Simulation summary

1. O₉Pb₃Ti₂Zr (Pmm2, No. 25), -0.75% uniaxial strain along [100]: DFT (PBEsol) d_max from Pb to its first coordination shell 2.882 Å, average strain perpendicular to the loading direction 0.374 %